| crystal | symmetry | system | theory | remark | formation energy [eV] |
|---|---|---|---|---|---|
| molybdenum mononitride | P63/mmc | neutral boron interstitial, 32-atom supercell, Mo-rich conditions | rSCAN | doubtful: it includes the strain energy of another functional's geometry | 4.8 |
| CaMnSi | P4/nmm | neutral calcium vacancy, supercell size: 24 atoms, reference: pure elements | PBEsol | - | 2.6 |
| In4PAs2Sb | Pmm2 | neutral antisite phosphorus on the antimony sublattice, supercell size: 32 atoms, reference: pure elements | PBE | - | -0.2 |
| orthorhombic perovskite barium titanate | - | neutral hydrogen interstitial, supercell size: 30 atoms, reference: pure elements | MACE-MPA-0 (machine-learned potential) | - | 0.5 |
| h-TiAl2 | - | neutral aluminum vacancy (site 3 of 3), 36-atom supercell, Ti-rich conditions | PBEsol | - | 1.9 |
| ordered InTe0.5Se0.5 | P1 | neutral antisite tellurium on the selenium sublattice (site 4 of 4), supercell size: 32 atoms, reference: pure elements | r²SCAN+rVV10 | doubtful: it relaxed to a cell whose proportions differ from the given one's by over 8% | 0.4 |
| ordered PbS0.5Se0.5 | R-3m | neutral antisite lead on the selenium sublattice, supercell size: 28 atoms, reference: pure elements | LDA | doubtful: it includes the strain energy of another functional's geometry | 2.6 |
| B-type yttrium oxide | - | neutral oxygen vacancy (site 3 of 5), 30-atom supercell, O-rich conditions | PBE | - | 6.3 |
| Hf4CN3 | R-3m | neutral hafnium vacancy (next to 6 N), supercell size: 32 atoms, reference: pure elements | r²SCAN | - | 2.1 |
| 3C-gallium phosphide | - | neutral phosphorus vacancy, 32-atom supercell, Ga-rich conditions | PBEsol+D3 | doubtful: it includes the strain energy of another functional's geometry | 2.8 |
| ZrSSe | C2/m | neutral interstitial zirconium, supercell size: 36 atoms, reference: pure elements | r²SCAN+D3(BJ) | - | -1.8 |
| Cd2MgZnS3Te | Pm | neutral cadmium vacancy (next to 3 S and 1 Te), supercell size: 32 atoms, reference: pure elements | PBEsol | doubtful | 3.3 |